Simulation summary

CsLiZnTe2 (I-4m2) by r2SCAN+rVV10 shifted to the HSE06 gap → ordinary index n_o at 589 nm (E ⊥ c) 2.60, n (E ∥ c, λ = 589 nm) 2.52
CaPdCuP2 (I-4m2) by DFT (r2SCAN) → zz component of the Ca electric-field-gradient tensor in its principal axis system -0.48 ×10²¹ V/m², Ca quadrupolar asymmetry parameter η_Q 0.00, magnitude of e²qQ/h at the Ca site 0.476 MHz, position of the highest-frequency peak in the calcium NQR spectrum 0.102 MHz, zz component of the Cu electric-field-gradient tensor in its principal axis system 0.12 ×10²¹ V/m², Cu quadrupolar asymmetry parameter η_Q 0.00
CaLaPdAu (Amm2) by DFT (r2SCAN) → Re ε_r at 633 nm wavelength -0.35, imaginary part of the dielectric function at 633 nm 11
Ti2Pd3 (Cmcm) by DFT (r2SCAN) → titanium 3d occupation number per atom 2.7, centroid of the occupied Ti 3d PDOS (E_F = 0) -2.23 eV, palladium 4d occupation number per atom 9.2, centroid of the occupied Pd 4d PDOS (E_F = 0) -3.71 eV
Cs3PbMn2Br9 (P-3m1) by r2SCAN+U+rVV10 → m_n* parallel to the (001) plane 0.35 m_e, electron effective mass along the c axis 0.55 m_e
C5H12MnN2O9 (P-1) by r2SCAN+U+rVV10 → closest Mn–O contact distance 2.18 Å
Li2Pb3Cl8 (C2/m) by r2SCAN+rVV10 shifted to the HSE06 gap → threshold energy for direct absorption of 1 per micrometer 4.65 eV, theoretical offset of the absorption onset above the band gap 0.32 eV, threshold energy for direct absorption of 10 per micrometer 5.11 eV, α at 589 nm (direct transitions only) 0.00 per μm, ideal solar cell efficiency for a 0.5 μm thick absorber with direct absorption only 0.0 %
double perovskite Ca2FeOsO6 by r2SCAN+U → site-resolved magnetic moment (Fe) 3.93 Bohr magnetons, site-resolved magnetic moment (Os) -1.27 Bohr magnetons
Fe2Rh3 (P-3m1) by DFT (r2SCAN) → average QTAIM atomic volume of Fe 10.8 Å^3, average QTAIM atomic volume of Rh 15.4 Å^3
Ca2MnAlO6 (P21/c) by r2SCAN+U → site-resolved magnetic moment (Mn) 2.46 Bohr magnetons
La12Co5Au (C2/m) by DFT (r2SCAN) → heat of formation -0.06 eV atom⁻¹
MgTe3O8 (C2/c) by hybrid DFT (HSE06) → theoretical smallest direct band-gap energy E_g,dir 3.64 eV, theoretical electronic band gap E_g with SOC included 3.48 eV, theoretical smallest direct gap including spin–orbit coupling (SOC) 3.60 eV
YNiAl2 (Cmcm) by DFT (r2SCAN) → ħω_p 3.94 eV, Fermi velocity v_F (rms) 5.30 ×10⁵ m/s, figure of merit ρ_0λ 17.6 ×10⁻¹⁶ Ω m², lowest free-carrier plasma energy 3.08 eV, highest plasma frequency ω_p in any direction 4.79 eV, ρλ product along the best axis 12.1 ×10⁻¹⁶ Ω m²
CdSbAt (P21/m) by r2SCAN+SOC → r2SCAN E_g w/ SOC 0.24 eV
Sr2NiIrGa4 (Amm2) by DFT (r2SCAN) → stiffness coefficient c11 118 GPa, stiffness coefficient c12 69.4 GPa, stiffness coefficient c13 35.9 GPa, stiffness coefficient c22 141 GPa, stiffness coefficient c23 28.8 GPa, stiffness coefficient c33 89.9 GPa
Bi5O7F (C2/m) by r2SCAN+rVV10 → closest Bi–O contact distance 2.09 Å, closest Bi–F contact distance 2.83 Å
ScCu4Si2 (P42/mnm) by DFT (r2SCAN) → CIELAB lightness L* 76, CIELAB a* -1, color parameter b* 6, chroma (C*_ab) 6
Zr3Ti2Pt3 (P63/mcm) by DFT (r2SCAN) → stiffness coefficient c11 267 GPa, stiffness coefficient c12 122 GPa, stiffness coefficient c13 105 GPa, stiffness coefficient c33 266 GPa, stiffness coefficient c44 56.1 GPa
CrPt5Sb (P4/mmm) by DFT (r2SCAN) → zz component of the Cr electric-field-gradient tensor in its principal axis system -0.61 ×10²¹ V/m², Cr quadrupolar asymmetry parameter η_Q 0.00, magnitude of e²qQ/h at the Cr site 2.21 MHz, position of the highest-frequency peak in the chromium NQR spectrum 1.11 MHz, zz component of the Sb electric-field-gradient tensor in its principal axis system -4.34 ×10²¹ V/m², Sb quadrupolar asymmetry parameter η_Q 0.00
Ba2Pd6Bi (C2/m) by DFT (r2SCAN) → imaginary dielectric function ε_2 (interband only) at 3 eV 10, imaginary dielectric function ε_2 (interband only) at 5 eV 6.6
Ta3AlB8 (P6/mmm) by DFT (r2SCAN) → heat of formation -0.52 eV atom⁻¹
Pr5Ni6In11 (Cmmm) by DFT (r2SCAN) (remark: metallic, and in good metals electrons carry most of the heat) → Pugh's ratio B/G 1.92, speed of longitudinal sound waves 4.16 km s⁻¹, shear-wave speed c_s 2.31 km s⁻¹, mean sound speed 2.57 km s⁻¹, Debye temperature 275 K, theoretical minimum κ_L 0.63 W m-1 K-1
Cr(PO4)(OH) (P-1) by r2SCAN+U → chromium 3d occupation number per atom 3.9, centroid of the occupied Cr 3d PDOS (E_F = 0) -3.41 eV, hydrogen 1s occupation number per atom 0.3, centroid of the occupied H 1s PDOS (E_F = 0) -6.64 eV, phosphorus 3p occupation number per atom 1.0, centroid of the occupied P 3p PDOS (E_F = 0) -5.71 eV
TlCrO4Br (C2/m) by r2SCAN shifted to the HSE06 gap → long-wavelength refractive index 2.17, ε_inf 4.70, index of refraction n for 589 nm light 2.32, birefringence in the long-wavelength limit 0.132, birefringence Δn at 589 nm 0.127, threshold energy for direct absorption of 1 per micrometer 2.63 eV